MnAlSn intermetallic (I4mm) by BEEF-vdW => mean electron mass 1.00 m_e
LiIn3As2Te2 (P-4m2) by optB86b-vdW => mean electron mass 0.04 m_e
Li2ZnI4 (lithium zinc iodide) (Cmmm) by DFT-PBEsol => mean electron mass 0.41 m_e
HfV3S6 (hafnium vanadium sulfide) (R-3) by DFT-PBEsol => mean electron mass 1.00 m_e
SrMgO2 (strontium magnesium oxide) (P3121) by vdW-DF3-opt1 => mean electron mass 0.39 m_e
Na2POF5 (Imm2) by DFT-HSE06 => mean electron mass 0.61 m_e
MgAg2SnSe4 (magnesium silver tin selenide) (I-42m) by r²SCAN+rVV10 => mean electron mass 0.10 m_e
Mg2Cd4S3Se3 (P3m1) by DFT-r2SCAN => mean electron mass 0.18 m_e